gaseous Mo(Me-amd), name: (N,N'-dimethylacetamidinato)molybdenum by ωB97X-D3(BJ) -> shortest centre–ligand Mo–N bond distance 2.058 Å, largest Mo–N separation between centre and ligand 2.363 Å, ∠N–Mo–N 60 degrees